Computed values

Compound, Space group, Case, Functional, Remark, Result
tetragonal AlGa3Cu4Sc2, "P-4m2, No. 115", "manganese replacing copper (site 1 of 3), 1 in 16", PBEsol, -, electronic DOS in a window of about ±0.4 eV centered on the Fermi energy 0.540 states/eV per atom; spin polarisation near the Fermi level -1.30 %; total magnetic moment per cell 3.048 μ_B; largest local spin magnetic moment μ_spin 3.008 μ_B
tetragonal Zn4Cu5Ag, "P4/mmm, No. 123", "(110) surface plane, 4.2 Å film", PBEsol, "doubtful: the cells may differ in a second way, such as a distortion that only some of them made, so their differences needn't come from the stated change", electronic DOS in a window of about ±0.2 eV centered on the Fermi energy 0.403 states/eV per atom
Ta4MoSSe9, R3m, -, rVV10, -, electronic DOS in a window of about ±0.4 eV centered on the Fermi energy 0.570 states/eV per atom
hexagonal AuSrSi, "P-6m2, No. 187", "gallium replacing silicon, 1 in 8", r2SCAN, -, a 4.317 Å; c 4.580 Å; average distance from the dopant site to its 3 nearest neighbors 2.574 Å; relative change in mean atomic volume 0.254 %